Formula	Theory	Remark	Result
iron-aluminum-hafnium-boron metallic glass (69 at.% Fe, 8 at.% Al, 5 at.% Hf and 18 at.% B)	r2SCAN	a learned potential made the glass	isochoric specific heat capacity from harmonic phonons at 100 K 0.213 kJ/(kg K); isochoric specific heat capacity from harmonic phonons at 150 K 0.304 kJ/(kg K); isochoric specific heat capacity from harmonic phonons at 200 K 0.359 kJ/(kg K); isochoric specific heat capacity from harmonic phonons at 250 K 0.393 kJ/(kg K); isochoric specific heat capacity from harmonic phonons at 300 K 0.416 kJ/(kg K); isochoric specific heat capacity from harmonic phonons at 400 K 0.442 kJ/(kg K)
amorphous silicon-carbon-oxygen (71 at.% Si, 23 at.% C and 6 at.% O, 2.424 g/cm3)	r²SCAN+rVV10	a learned potential made the glass	isochoric specific heat capacity from harmonic phonons at 100 K 0.245 kJ/(kg K); isochoric specific heat capacity from harmonic phonons at 150 K 0.419 kJ/(kg K); isochoric specific heat capacity from harmonic phonons at 200 K 0.558 kJ/(kg K); isochoric specific heat capacity from harmonic phonons at 250 K 0.664 kJ/(kg K); isochoric specific heat capacity from harmonic phonons at 300 K 0.744 kJ/(kg K); isochoric specific heat capacity from harmonic phonons at 400 K 0.849 kJ/(kg K)
a-GeSe2	r²SCAN+rVV10	a learned potential made the glass	isochoric specific heat capacity from harmonic phonons at 500 K 0.317 kJ/(kg K); isochoric specific heat capacity from harmonic phonons at 600 K 0.319 kJ/(kg K)
amorphous germanium-tellurium-selenium (5 at.% Ge, 81 at.% Te and 14 at.% Se)	r²SCAN+rVV10	a learned potential made the glass	isochoric specific heat capacity from harmonic phonons at 500 K 0.209 kJ/(kg K); isochoric specific heat capacity from harmonic phonons at 600 K 0.210 kJ/(kg K)
amorphous Ge50Si8Se42	r²SCAN+rVV10	a learned potential made the glass	isochoric specific heat capacity from harmonic phonons at 100 K 0.225 kJ/(kg K); isochoric specific heat capacity from harmonic phonons at 150 K 0.275 kJ/(kg K); isochoric specific heat capacity from harmonic phonons at 200 K 0.301 kJ/(kg K); isochoric specific heat capacity from harmonic phonons at 250 K 0.316 kJ/(kg K); isochoric specific heat capacity from harmonic phonons at 300 K 0.325 kJ/(kg K); isochoric specific heat capacity from harmonic phonons at 400 K 0.334 kJ/(kg K)
a-La-Al-Hf-O (cation ratio La:Al:Hf = 45:39:16)	r²SCAN+rVV10	a learned potential made the glass	isochoric specific heat capacity from harmonic phonons at 100 K 0.167 kJ/(kg K); isochoric specific heat capacity from harmonic phonons at 150 K 0.245 kJ/(kg K); isochoric specific heat capacity from harmonic phonons at 200 K 0.305 kJ/(kg K); isochoric specific heat capacity from harmonic phonons at 250 K 0.350 kJ/(kg K); isochoric specific heat capacity from harmonic phonons at 300 K 0.383 kJ/(kg K); isochoric specific heat capacity from harmonic phonons at 400 K 0.427 kJ/(kg K)
amorphous germanium-tellurium-selenium (39 at.% Ge, 33 at.% Te and 28 at.% Se)	r²SCAN+rVV10	a learned potential made the glass	isochoric specific heat capacity from harmonic phonons at 500 K 0.265 kJ/(kg K); isochoric specific heat capacity from harmonic phonons at 600 K 0.267 kJ/(kg K)
a-La23.3Hf16.9O41.9N17.9	r²SCAN+rVV10	a learned potential made the glass	isochoric specific heat capacity from harmonic phonons at 100 K 0.142 kJ/(kg K); isochoric specific heat capacity from harmonic phonons at 150 K 0.197 kJ/(kg K); isochoric specific heat capacity from harmonic phonons at 200 K 0.237 kJ/(kg K); isochoric specific heat capacity from harmonic phonons at 250 K 0.265 kJ/(kg K); isochoric specific heat capacity from harmonic phonons at 300 K 0.284 kJ/(kg K); isochoric specific heat capacity from harmonic phonons at 400 K 0.307 kJ/(kg K)
a-Al-Sn-In-Ga-O (cation ratio Al:Sn:In:Ga = 40:30:20:10)	r²SCAN+rVV10	a learned potential made the glass	isochoric specific heat capacity from harmonic phonons at 100 K 0.173 kJ/(kg K); isochoric specific heat capacity from harmonic phonons at 150 K 0.270 kJ/(kg K); isochoric specific heat capacity from harmonic phonons at 200 K 0.350 kJ/(kg K); isochoric specific heat capacity from harmonic phonons at 250 K 0.413 kJ/(kg K); isochoric specific heat capacity from harmonic phonons at 300 K 0.461 kJ/(kg K); isochoric specific heat capacity from harmonic phonons at 400 K 0.523 kJ/(kg K)
a-Ta-La-Nb-Hf-O (cation ratio Ta:La:Nb:Hf = 55:18:16:11)	r²SCAN+rVV10	a learned potential made the glass	isochoric specific heat capacity from harmonic phonons at 100 K 0.139 kJ/(kg K); isochoric specific heat capacity from harmonic phonons at 150 K 0.202 kJ/(kg K); isochoric specific heat capacity from harmonic phonons at 200 K 0.250 kJ/(kg K); isochoric specific heat capacity from harmonic phonons at 250 K 0.287 kJ/(kg K); isochoric specific heat capacity from harmonic phonons at 300 K 0.314 kJ/(kg K); isochoric specific heat capacity from harmonic phonons at 400 K 0.349 kJ/(kg K)
amorphous Si48N47H5 at 2.860 g/cm³	r²SCAN+rVV10	a learned potential made the glass	isochoric specific heat capacity from harmonic phonons at 100 K 0.176 kJ/(kg K); isochoric specific heat capacity from harmonic phonons at 150 K 0.335 kJ/(kg K); isochoric specific heat capacity from harmonic phonons at 200 K 0.481 kJ/(kg K); isochoric specific heat capacity from harmonic phonons at 250 K 0.607 kJ/(kg K); isochoric specific heat capacity from harmonic phonons at 300 K 0.712 kJ/(kg K); isochoric specific heat capacity from harmonic phonons at 400 K 0.866 kJ/(kg K)